CrGeON [P4/mmm] by r2SCAN => absorption cross section per unit volume of a small sphere in water from 400 to 700 nm 33 μm²/μm³, absorption cross section per unit volume of a small sphere in water from 700 to 1350 nm 4.0 μm²/μm³